formula  symmetry  functional  result
TiOF  Pmmn  r2SCAN+U+rVV10  nearest neighbours (Ti–O) 1.96 Å; nearest neighbours (Ti–F) 2.03 Å
AuSb  Cm  DFT (r2SCAN)  states at the Fermi level 0.34 per eV per atom
RuRh$_{6}$Pt  P4/mmm  DFT (r2SCAN)  plasma frequency 7.51 eV; rms Fermi velocity 5.22 ×10⁵ m/s; resistivity times mean free path 4.86 ×10⁻¹⁶ Ω m²; lowest plasma frequency 6.71 eV; highest plasma frequency 7.88 eV; resistivity times mean free path along best axis 4.41 ×10⁻¹⁶ Ω m²
Mn3TiO8  R-3m  hybrid DFT (HSE06)  calculated band gap 3.23 eV
Cu$_{3}$PdO$_{6}$  P2/m  DFT (r2SCAN)  log moment slope with log volume 0.62; hydrostatic bulk modulus 194 GPa
Ni2MoGa  P4/mmm  DFT (r2SCAN)  elastic constant (C11) 336 GPa; elastic constant (C12) 143 GPa; elastic constant (C13) 182 GPa; elastic constant (C33) 265 GPa; elastic constant (C44) 138 GPa; elastic constant (C66) 71.2 GPa
GdPaRu$_{2}$  P4/mmm  DFT (r2SCAN)  field gradient Vzz (Gd) -1.49 ×10²¹ V/m²; field gradient's asymmetry (Gd) 0.00; quadrupole coupling size (Gd) 45.7 MHz; highest NQR line (Gd) 22.9 MHz; field gradient Vzz (Ru) -1.69 ×10²¹ V/m²; field gradient's asymmetry (Ru) 0.00
calcium monophosphide  P$\bar{6}$2m  DFT (r2SCAN)  distance to the next valence band 0.00 eV
NbMnB  P$\bar{6}$2m  DFT (r2SCAN)  field gradient Vzz (Nb) -2.23 ×10²¹ V/m²; field gradient's asymmetry (Nb) 0.56; quadrupole coupling size (Nb) 17.2 MHz; highest NQR line (Nb) 2.80 MHz; field gradient Vzz (Mn) 5.21 ×10²¹ V/m²; field gradient's asymmetry (Mn) 0.44
Ba$_{3}$Pt$_{2}$Ag$_{4}$  C2/m  DFT (r2SCAN)  reflectance (450 nm) 41 %; reflectance (550 nm) 42 %; reflectance (633 nm) 45 %; reflectance (650 nm) 46 %
SrPtP  P2$_{1}$3  DFT (r2SCAN)  shear modulus 34.6 GPa; Young's modulus 92.4 GPa; Poisson ratio 0.34; density 7.96 g/cm³; hydrostatic bulk modulus 94.6 GPa; universal anisotropy index 0.31
La$_{2}$MgAu$_{4}$Ga$_{3}$  P$\bar{4}$m2  DFT (r2SCAN)  shear modulus 27.8 GPa; Young's modulus 75.8 GPa; Poisson ratio 0.36; density 10.1 g/cm³; hydrostatic bulk modulus 91.3 GPa; universal anisotropy index 0.58
C$_{28}$H$_{36}$S$_{2}$  P$\bar{1}$  r2SCAN+rVV10 shifted to the HSE06 gap  refractive index at 589 nm (at 40° from b) 1.61; refractive index at 589 nm (at 16° from c) 1.93; refractive index at 589 nm (at 46° from a) 2.13
Ti5ZnSn3  P63/mcm  DFT (r2SCAN)  states at the Fermi level per eV per atom of its element (Ti 3d) 0.97; states at the Fermi level per eV per atom of its element (Zn 3d) 0.014; states at the Fermi level per eV per atom of its element (Sn 5s) 0.006; states at the Fermi level per eV per atom of its element (Sn 5p) 0.081
Pd$_{3}$Te$_{2}$  R32  DFT (r2SCAN)  unscreened plasma energy of free electrons 3.73 eV; lowest plasmon 15.58 eV; plasmonic quality −ε1/ε2 at 633 nm 0.25; sunlight absorbed by an opaque piece 41 %; daylight through a 10 nm film 29 %; width of hyperbolic range 0.00 eV
silver thiocyanate  C2/c  DFT (r2SCAN)  electron mass (along b) 0.68 m_e; electron mass (along c) 1.8 m_e; electron mass (normal to the bc plane) 3.8 m_e